Simulation summary

## C15H10O2 in No. 2, under an applied pressure of 2 GPa
PET-OMat-S+D3(BJ) (machine-learned potential) results
softest optical mode frequency at q = 0 (negative if unstable): 56.37 cm-1

## GePBr in P63mc, at 1 GPa
CHGNet 0.3.0+D3(BJ) (machine-learned potential) results
softest optical mode frequency at q = 0 (negative if unstable): 17.61 cm-1

## As4Co6Mg in No. 187
PET-OMat-S (machine-learned potential) results
softest optical mode frequency at q = 0 (negative if unstable): 116.5 cm-1

## ordered MgMnS1.5Se0.5 in No. 166
PET-OMat-S (machine-learned potential) results
remark: not the ground state
softest optical mode frequency at q = 0 (negative if unstable): 74.74 cm-1

## MoN4Ti3 in No. 166
GFN1-xTB (tight binding) results
softest optical mode frequency at q = 0 (negative if unstable): -158.3 cm-1

## Al2LuO6Y in No. 164
MACE-MPA-0 (machine-learned potential) results
softest optical mode frequency at q = 0 (negative if unstable): 95.71 cm-1

## Au2MoNb2 in No. 139
PBEsol results
softest optical mode frequency at q = 0 (negative if unstable): 101.2 cm-1

## Al6As5Sb in No. 146
GFN1-xTB (tight binding) results
softest optical mode frequency at q = 0 (negative if unstable): 26.47 cm-1

## RbZnP in P-6m2
optB88-vdW results
softest optical mode frequency at q = 0 (negative if unstable): 93.60 cm-1

## Mg2SiGe2 in R3m
PET-OMAD-S (machine-learned potential) results
softest optical mode frequency at q = 0 (negative if unstable): -75.23 cm-1

## C10H12N2O8S2 in No. 2, under an applied pressure of 1.5 GPa
PET-OMAD-S+D3(BJ) (machine-learned potential) results
softest optical mode frequency at q = 0 (negative if unstable): 56.10 cm-1

## AlPt6Ti in No. 123
PET-MAD-S 1.6 (machine-learned potential) results
softest optical mode frequency at q = 0 (negative if unstable): 73.52 cm-1

## ordered Ga0.25Al0.75P0.75Sb0.25 in No. 160
PBEsol results
softest optical mode frequency at q = 0 (negative if unstable): 86.18 cm-1

## LaMnNP in No. 129
r2SCAN results
remark: doubtful
softest optical mode frequency at q = 0 (negative if unstable): 112.0 cm-1

## Pt5CuAl4 in P4/mmm
HSE06 results
softest optical mode frequency at q = 0 (negative if unstable): 49.26 cm-1

## CaBiPO6 in P312
PBEsol results
softest optical mode frequency at q = 0 (negative if unstable): 109.3 cm-1
ε∞ (isotropic average): 4.532
static refractive index n(0) averaged over directions: 2.129